Formula & Space group & System & Method & Remark & Surface energy σ [J/m^2] \\
\hline
cubic PdNiIn2 & Fm-3m & (110) facet, film thickness 4.5 Å & MACE-MPA-0 (machine-learned potential) & - & 0.74 \\
Y4InSnC2 & P-6m2 & (11-20) surface, 8.9 Å film & vdW-DF2 & doubtful: it includes the strain energy of another functional's geometry & 1.18 \\